Computed values

With PBE, we obtain for In3SbAs2 (Cmc2_1) (remark: doubtful: it includes the strain energy of another functional's geometry) a ΔH_f of -0.17 eV atom⁻¹.